Simulation summary

Calculations on a near-interface Ga dangling bond with three N back-bonds at SiO2 on both polar faces of GaN (0.7 Å into the GaN from interface 1, the Ga face, (0001), of GaN against SiO2) with hybrid DFT (HSE06) (remark: one site in one model; this method failed its lab check on Si and SiC) yield a thermodynamic charge transition level ε(+1/0) referenced to the GaN valence band maximum of 3.00 eV, a (+1/0) charge transition level below the CBM of GaN of 0.21 eV, a +1/0 trap level above the valence band edge of amorphous SiO2 of 4.04 eV and a conduction band minimum of amorphous SiO2 minus the (+1/0) charge transition level of 3.43 eV.
Calculations on an N vacancy with added H near the interface of pseudomorphic Al0.25Ga0.75N on GaN(0001) (1.6 Å into the GaN from interface 1, the Ga face, (0001), of GaN against Al0.25Ga0.75N) with hybrid DFT (HSE06) (remark: one site in one model; a metastable level; its depth differs with its charge; this method missed its lab check) yield a thermodynamic charge transition level ε(+1/0) referenced to the GaN valence band maximum of 2.05 eV.
Calculations on an N vacancy in the near-interface region of Si3N4 on polar-face GaN (5.5 Å into the amorphous Si3N4 from interface 1, the Ga face, (0001), of GaN against Si3N4, at a site bonded to 3 Si) with TASK (remark: one site in one model; a metastable level in HSE06; includes a wider rearrangement of the stack; the defect moves or rebonds away from this site; not converged with the cell's size; the same calculation in HSE06 missed its lab check) yield a thermodynamic charge transition level ε(0/-1) referenced to the GaN valence band maximum of 1.63 eV.
With TASK, we obtain for a •N≡Ga3 center near the interface of Al2SiO5 on GaN(0001) (1.2 Å into the GaN from interface 2, the N face, (000-1), of GaN against Al2SiO5) (remark: one site in one model; the same calculation in HSE06 failed its lab check on Si and SiC) a thermodynamic charge transition level ε(+1/0) referenced to the GaN valence band maximum of 0.20 eV and a thermodynamic charge transition level ε(0/-1) referenced to the GaN valence band maximum of 1.12 eV.
Calculations on an N vacancy near the interface of Al2O3 on GaN(0001) (4.1 Å into the GaN from interface 1, the Ga face, (0001), of GaN against Al2O3, at a site bonded to 4 Ga) with hybrid DFT (HSE06) (remark: one site in one model; this method missed its lab check) yield a thermodynamic charge transition level ε(+3/+1) referenced to the GaN valence band maximum of 0.49 eV, a (+3/+1) charge transition level below the CBM of GaN of 2.72 eV, a +3/+1 trap level above the valence band edge of amorphous Al2O3 of 0.87 eV, a conduction band minimum of amorphous Al2O3 minus the (+3/+1) charge transition level of 4.56 eV, a thermodynamic charge transition level ε(+1/0) referenced to the GaN valence band maximum of 2.95 eV and a (+1/0) charge transition level below the CBM of GaN of 0.26 eV.